{"compound": "oxygen vacancy (V_O) in the vicinity of the SiO₂/GaN(11̄00) interface", "system": "mixed Ga/Si coordination (1 Ga, 1 Si), 0.7 Å inside a-SiO₂ from interface 2", "method": "HSE06", "remark": "one site in one model; a metastable level; not converged with the cell's size; this method missed its lab check", "+2/+1 trap level above the GaN valence band edge [eV]": 1.88, "(+2/+1) charge transition level below the CBM of GaN [eV]": 1.33, "(+2/+1) charge transition level above the a-SiO₂ VBM [eV]": 3.12, "energy from the +2/+1 transition level up to the amorphous SiO₂ CBM [eV]": 4.35, "+1/0 trap level above the GaN valence band edge [eV]": 1.06, "(+1/0) charge transition level below the CBM of GaN [eV]": 2.15}